Calculations on F substituting for O (site 6 of 6) in Pb3ZrTi2O9 (P4mm) (1 in 18) with DFT (r2SCAN) (remark: doubtful) yield a total spin magnetic moment of the cell of 0.250 Bohr magnetons and a largest single-site spin moment (m$_{max}$) of 0.100 Bohr magnetons.